Simulation summary

Formula	Space group	Case	Theory	Remark	Result
RhNi5In3Sn3	Pmm2	-	optB88-vdW	-	DOS near E$_{F}$ (about ±0.4 eV) 0.511 states/eV per atom
Au$_{4}$CuGa	-	(010) film, film thickness ca. 11 Å, Miller indices {001} in the underlying tetragonal lattice, Pd substitution at the outermost Au positions	HSE06 hybrid DFT	doubtful	DOS near E$_{F}$ (about ±0.2 eV) 0.387 states/eV per atom
CsAuH$_{3}$(100) slab	I4/mmm	film thickness 6.2 Å	HSE06 hybrid DFT	-	electron affinity χ 1.52 eV
Fr$_{2}$NiO$_{2}$	I4/mmm	O-site F (F$_{O}$), 1 of 10 replaced	HSE06 hybrid DFT	doubtful	calculated largest spacing between adjacent energy levels near the Fermi level 2.508 eV